Calculated properties

hexagonal Ge3Nb5, r2SCAN structure
functional: DFT-r2SCAN
mean Fermi velocity v_F: 2.69 ×10⁵ m/s

Ag2InMg in Fm-3m, r2SCAN structure
functional: DFT-HSE06
remark: the lattice has imaginary phonons at 295 K in one or more functionals
mean Fermi velocity v_F: 15.8 ×10⁵ m/s

Hg in P6/mmm, r2SCAN structure
functional: r2SCAN with spin–orbit coupling
remark: the lattice has imaginary phonons at 295 K in one or more functionals
mean Fermi velocity v_F: 11.8 ×10⁵ m/s

Rh2Si in Pnma, r2SCAN structure, axes b < a < c
functional: DFT-PBEsol
mean Fermi velocity v_F: 2.67 ×10⁵ m/s

Ir5Sn7 in I4mm, r2SCAN structure
functional: DFT-HSE06
mean Fermi velocity v_F: 5.55 ×10⁵ m/s

CdLa2Rh2 in P4/mbm, r2SCAN structure
functional: DFT-r2SCAN
mean Fermi velocity v_F: 3.48 ×10⁵ m/s

Al2NNb3 in P4_132, r2SCAN structure
functional: LAK
mean Fermi velocity v_F: 2.65 ×10⁵ m/s

Au3Y in Pmmn, r2SCAN structure, axes a < c < b
functional: DFT-r2SCAN
mean Fermi velocity v_F: 7.71 ×10⁵ m/s

C2LaNi in Amm2, r2SCAN structure, axes a < b < c
functional: DFT-HSE06
mean Fermi velocity v_F: 4.35 ×10⁵ m/s

B2 AlNi, r2SCAN structure
functional: DFT-HSE06
mean Fermi velocity v_F: 10.5 ×10⁵ m/s

CuLaPb in P6_3/mmc, r2SCAN structure
functional: DFT-HSE06
mean Fermi velocity v_F: 6.42 ×10⁵ m/s

orthorhombic Te2W, r2SCAN structure, axes a < b < c
functional: DFT-r2SCAN
remark: without dispersion, so weakly bound layers or chains may lie too far apart; its Fermi surface is small, so slight doping could change this greatly
mean Fermi velocity v_F: 3.09 ×10⁵ m/s

GeLuRu in Pnma, r2SCAN structure, axes b < a < c
functional: DFT-r2SCAN
mean Fermi velocity v_F: 3.23 ×10⁵ m/s

Ba2Bi4Cd3 in Cmce, r2SCAN structure, axes a < c < b
functional: DFT-PBEsol
remark: without dispersion, so weakly bound layers or chains may lie too far apart
mean Fermi velocity v_F: 5.88 ×10⁵ m/s

Li2AuGe in F-43m, r2SCAN structure
functional: DFT-PBEsol
mean Fermi velocity v_F: 10.1 ×10⁵ m/s

Au2Sr in Imma, r2SCAN structure, axes a < b < c
functional: DFT-PBEsol
mean Fermi velocity v_F: 8.47 ×10⁵ m/s

Ga4NiY in Cmcm, r2SCAN structure, axes a < c < b
functional: LAK
mean Fermi velocity v_F: 7.58 ×10⁵ m/s

B2 AgMg in Pm-3m, r2SCAN structure
functional: r2SCAN with spin–orbit coupling
mean Fermi velocity v_F: 14.0 ×10⁵ m/s

CaPt5 in P6/mmm, r2SCAN structure
functional: DFT-r2SCAN
mean Fermi velocity v_F: 6.23 ×10⁵ m/s

MnP-type WP in Pnma, r2SCAN structure, axes b < a < c
functional: DFT-PBEsol
mean Fermi velocity v_F: 4.50 ×10⁵ m/s

In2Mg5 in Ibam, r2SCAN structure, axes c < a < b
functional: LAK
mean Fermi velocity v_F: 9.32 ×10⁵ m/s

Mg3Hg in P63/mmc, r2SCAN structure
functional: DFT-PBEsol
mean Fermi velocity v_F: 8.43 ×10⁵ m/s

ZrCu in P21/m, r2SCAN structure, axes a < b < c
functional: DFT-PBEsol
remark: the lattice has imaginary phonons at 295 K in one or more functionals
mean Fermi velocity v_F: 2.68 ×10⁵ m/s

AlAu2 in Pnma, r2SCAN structure, axes b < a < c
functional: LAK
mean Fermi velocity v_F: 11.2 ×10⁵ m/s